YVO4 (I41/amd), Si on V's site by r2SCAN with HSE06 band edges (remark: further charges may be stable) → spectral width of the emission at T = 300 K (e⁻ capture, initial q = 0) 0.67 eV
SrZn2(AsO4)2 (P21/c), Zn on Sr's site by r2SCAN with HSE06 band edges → ZPL energy for electron capture by the +1 charge state 3.78 eV, structural relaxation energy after a defect of charge +1 captures an electron 1.24 eV, avg. phonon energy (e⁻ capture at q = +1) 60 meV, lower bound on the Huang–Rhys factor S for electron capture in charge state +1 20.5, classical barrier height Eb for radiationless electron capture at defect charge +1 1.31 eV, luminescence band maximum for radiative capture of an electron by the defect with charge +1 2.54 eV